Calculated properties

| formula | symmetry | system | theory | result |
|---|---|---|---|---|
| Ca$_{2}$PdAu$_{3}$In$_{2}$ | P3m1 | under 1 GPa pressure | HSE06 | calculated energy gap 0.00 eV |
| TaNb2VN4 | Pmm2 | at 9 GPa | PBE0 | calculated energy gap 0.00 eV |
| As$_{3}$Al$_{5}$N$_{7}$P | P3m1 | cell parameters taken from In$_{3}$Al$_{5}$N$_{7}$P | r²SCAN | density of states within about 0.4 eV of the Fermi energy 0.137 states/eV per atom |
| IrNi$_{3}$Cu$_{4}$ | Cmm2 | - | MACE-MPA-0 (machine-learned potential) | arithmetic mean of the Voigt and Reuss shear moduli 65.46 GPa; isotropic Young's modulus in the Voigt–Reuss–Hill (VRH) scheme 174.0 GPa; Poisson's ratio (Voigt–Reuss–Hill average) 0.329; speed of sound (longitudinal, polycrystalline) 4.878 km s⁻¹; transverse elastic wave velocity in the polycrystal 2.461 km s⁻¹; Debye temperature from elastic constants 359.3 K |